Simulation summary

Crystal	Symmetry	Functional	V/N [Å³/atom]
Ag2ZnSnS3	Cc	r²SCAN+rVV10	21.1